DFT results

SrHgO2 [R-3m], (11-20) facet, 11.5 Å film
functional: vdW-DF-C09
computed band gap: 1.81 eV

InGa4Sb5 [I-4], (100) surface, 9.8 Å film
functional: HISS+SOC
computed band gap: 1.20 eV

Mg2Zn3Al2 [C2/m], (110) facet, 11.1 Å film
functional: WC
density of states within about 0.2 eV of the Fermi level: 0.354 states/eV per atom

Zr2V3Ir [P63/mmc], (10-10) surface, 4.4 Å film
functional: PBEsol
surface energy: 2.53 J/m²

ZrCu4Al8 [Immm], neutral Al monovacancy (12-fold site), 26-atom cell
functional: r²SCAN
mean outward shift of the defect site's first shell of neighbours: -0.079 Å
largest shift of a host atom: 0.404 Å

GeSi2O6 [C2/c], (010) facet, 11.1 Å film
functional: MACE-MPA-0 (machine-learned potential)
surface energy: 1.95 J/m²

Ni3Si4 [C2/m]
functional: r²SCAN
lattice constant a: 6.246 Å
lattice constant b: 3.623 Å
lattice constant c: 8.168 Å
density: 5.362 g/cm³
mean distance to the nearest neighbour: 2.313 Å
mean distance from Si to its 6 nearest neighbours: 2.378 Å

Mo2V2STe7 [P3m1], Al substituting for V (6-fold site), 1 in 6
functional: r2SCAN+rVV10
remark: doubtful: it includes the strain energy of another functional's geometry
substitution energy: 1.76 eV